Computed values

Ni8Cd in I4/mmm, no. 139 was studied in GGA-PBEsol, where its near-Fermi-level density of states (DOS, window half-width ≈ 0.2 eV) equals 1.731 states/eV per atom, its spin polarization near the Fermi level equals -74.81 %, its Hill-averaged shear modulus GH equals 83.94 GPa, its isotropic Young's modulus in the Voigt–Reuss–Hill (VRH) scheme equals 220.9 GPa, its elastic modulus C11 equals 325.6 GPa and its elastic modulus C12 equals 105.9 GPa.
Within GGA-PBEsol, PdCu2Sn4 in R-3m, no. 166 is found to have a near-Fermi-level density of states (DOS, window half-width ≈ 0.2 eV) of 0.376 states/eV per atom.
Within r²SCAN+D3(BJ), Ta2NbS6 in P-31m, no. 162 (constrained to the Ta2CrS6 lattice) is found to have a near-Fermi-level density of states (DOS, window half-width ≈ 0.2 eV) of 0.550 states/eV per atom.
Zr2CuAu3 in P4mm, no. 99 was studied in HSE, where its near-Fermi-level density of states (DOS, window half-width ≈ 0.2 eV) equals 0.301 states/eV per atom.
Within vdW-DF2, PuPt2Si2 in P4/nmm, no. 129 (remark: not the ground state) is found to have a near-Fermi-level density of states (DOS, window half-width ≈ 0.2 eV) of 1.526 states/eV per atom, a spin polarization near the Fermi level of 66.49 % and a maximum spin magnetic moment on a single atom of 5.066 μB.
Within GFN1-xTB (tight binding), WTiS2Se2 in P-6m2, no. 187 (remark: doubtful: it relaxed to a cell whose proportions differ from the given one's by over 8%) is found to have a near-Fermi-level density of states (DOS, window half-width ≈ 0.2 eV) of 0.789 states/eV per atom.
NaInAs in C2/m (+0.5% biaxial strain in the (001) plane) was studied in TM, where its near-Fermi-level density of states (DOS, window half-width ≈ 0.2 eV) equals 0.078 states/eV per atom.
Ti in Pm-3n was studied in rev-vdW-DF2, where its near-Fermi-level density of states (DOS, window half-width ≈ 0.2 eV) equals 2.489 states/eV per atom, its spin polarization near the Fermi level equals -12.21 % and its maximum spin magnetic moment on a single atom equals 0.262 μB.